Calculated properties

| Crystal | Symmetry | Theory | Result | measured |
|---|---|---|---|---|
| rock-salt ScSb | Fm-3m | PET-OMAD-S (machine-learned potential) | longitudinal sound speed in the polycrystalline material 4.533 km/s; transverse elastic wave velocity in the polycrystal 2.533 km/s; Θ<sub>D</sub> (elastic) 289.3 K | - |
| L12 Pt<sub>3</sub>Mn | - | DFT-PBE | ρ<sub>calc</sub> 17.56 g/cm3; mean nearest-neighbour (NN) spacing 2.776 Å; cell parameter a 3.926 Å; Mn-site bond length averaged over the 12 nearest neighbours 2.776 Å | a = 3.9 Å (cP4) |